Simulation summary

We ran r2SCAN-D4//ωB97X-D3(BJ) on the silylation channel of the gas-phase In(CH₃)₃ + Si₂Cl₆ reaction leading to In(SiCl₃)(CH₃)₂ + SiCl₃CH₃ (remark: not checked against measurements) and found that its molar reaction enthalpy Δ_rH at T = 298 K is -79.3 kJ/mol.
We ran DD-PBE0 on HSE06 geometries on the complex formed by a Mn-for-Ga substitution and a Ga vacancy in gallium mononitride (charge -3, spin 2, about Cs symmetry, nucleus: Mn with 4 N at 1.83 to 2.07 Å, part of the defect and with the most spin) (remark: may be spin-contaminated) and found that its net unpaired spin inside the atomic Voronoi polyhedron is 3.906 electrons.